Computed values

NaLiTa2S4 [P-3m1, trigonal], under biaxial strain of -1.5% in the (0001) plane | PET-OMAD-S (machine-learned potential) | frequency of the lowest Γ-point optical mode (negative values denote imaginary frequencies) 43.74 1/cm
MgNbSb [P4/nmm] | DFT-PBEsol | frequency of the lowest Γ-point optical mode (negative values denote imaginary frequencies) 59.08 1/cm
AuGeAs2 [C2/m, monoclinic], pressurized to 5 GPa | DFT-PBEsol | frequency of the lowest Γ-point optical mode (negative values denote imaginary frequencies) 57.96 1/cm
K3H2F [Immm, orthorhombic], pressurized to 3 GPa | DFT-PBEsol | frequency of the lowest Γ-point optical mode (negative values denote imaginary frequencies) 108.0 1/cm | orientationally averaged electronic relative permittivity εr,∞ 2.610 | polarization-averaged long-wavelength refractive index 1.615
BaSrZn2SiSn [P3m1, trigonal] | PET-MAD-S 1.6 (machine-learned potential) | frequency of the lowest Γ-point optical mode (negative values denote imaginary frequencies) 68.70 1/cm
BaCaBiSbO6 [R3, rhombohedral] | DFT (r2SCAN) | frequency of the lowest Γ-point optical mode (negative values denote imaginary frequencies) 103.1 1/cm | orientationally averaged electronic relative permittivity εr,∞ 4.740 | polarization-averaged long-wavelength refractive index 2.177 | optical anisotropy Δn (ne − no) -0.083
MgAl2Se4 [I-4, tetragonal] | Hartree-Fock | frequency of the lowest Γ-point optical mode (negative values denote imaginary frequencies) 92.64 1/cm
SrAl2Se4 [I422] | DFT-PBEsol | frequency of the lowest Γ-point optical mode (negative values denote imaginary frequencies) 45.05 1/cm | orientationally averaged electronic relative permittivity εr,∞ 5.839 | lattice thermal conductivity (κxx + κyy + κzz)/3 at 300 K 2.033 W/(m·K) | 300 K lattice thermal conductivity (LTC) transverse to the c axis 1.213 W/(m·K) | c-axis phonon thermal conductivity κph at T = 300 K 3.672 W/(m·K) | average lattice thermal conductivity of the isotopically pure crystal at 300 K 2.064 W/(m·K)
Mg2CdZnSe4 [P-4m2, tetragonal], under biaxial strain of -2% in the (110) plane | DFT-PBEsol | frequency of the lowest Γ-point optical mode (negative values denote imaginary frequencies) 38.55 1/cm | orientationally averaged electronic relative permittivity εr,∞ 5.981 | polarization-averaged long-wavelength refractive index 2.446
Y2Ru2Zn [Immm], +3.6% shear strain between [010] and [100] | DFT-PBEsol | frequency of the lowest Γ-point optical mode (negative values denote imaginary frequencies) 111.3 1/cm
Nb3W2Mo [P2/m], +2.25% uniaxial strain along [001] | PET-OMat-S (machine-learned potential) | frequency of the lowest Γ-point optical mode (negative values denote imaginary frequencies) 101.5 1/cm
Ba2Sr2Ti2Te7Se [P1, triclinic] | DFT (r2SCAN) | frequency of the lowest Γ-point optical mode (negative values denote imaginary frequencies) 28.27 1/cm
GaAlP2 [C2/m, monoclinic], pressurized to 1 GPa | DFT (r2SCAN) | frequency of the lowest Γ-point optical mode (negative values denote imaginary frequencies) 78.81 1/cm
CaLaAgTe3 [P21/m] | DFT (r2SCAN) | frequency of the lowest Γ-point optical mode (negative values denote imaginary frequencies) 36.51 1/cm | lattice thermal conductivity (κxx + κyy + κzz)/3 at 300 K 1.215 W/(m·K) | average lattice thermal conductivity of the isotopically pure crystal at 300 K 1.224 W/(m·K)
Mn2Ge [P63/mmc], +0.5% biaxial strain in the (0001) plane | DFT (r2SCAN) | frequency of the lowest Γ-point optical mode (negative values denote imaginary frequencies) 116.8 1/cm
CuAsS [P-3m1, trigonal] | MACE-MPA-0 (machine-learned potential) | frequency of the lowest Γ-point optical mode (negative values denote imaginary frequencies) 48.94 1/cm
AgZn2 [P-3m1], on the lattice of PtZn2 | DFT (r2SCAN) | frequency of the lowest Γ-point optical mode (negative values denote imaginary frequencies) 91.19 1/cm
Ga2N [R-3m, rhombohedral] | DFT-PBEsol | frequency of the lowest Γ-point optical mode (negative values denote imaginary frequencies) 42.54 1/cm
TaNi2 [Cmmm], on the lattice of TaRh2 | DFT (r2SCAN) | frequency of the lowest Γ-point optical mode (negative values denote imaginary frequencies) -57.78 1/cm
Sr2GaO4 [I4/mmm, tetragonal] | HSE12s | frequency of the lowest Γ-point optical mode (negative values denote imaginary frequencies) 108.7 1/cm
MoAlB4 [P6/mmm], -2.4% uniaxial strain along [1-100] | DFT (r2SCAN) | frequency of the lowest Γ-point optical mode (negative values denote imaginary frequencies) 135.0 1/cm
Sc2HfO2 [Immm] | MACE-MPA-0 (machine-learned potential) | frequency of the lowest Γ-point optical mode (negative values denote imaginary frequencies) 136.1 1/cm
B2AsN [P-4m2], +1% biaxial strain in the (001) plane | hybrid DFT (HSE06) | frequency of the lowest Γ-point optical mode (negative values denote imaginary frequencies) 331.3 1/cm
ScMnCuPt [F-43m, cubic] | DFT-PBEsol | frequency of the lowest Γ-point optical mode (negative values denote imaginary frequencies) 92.84 1/cm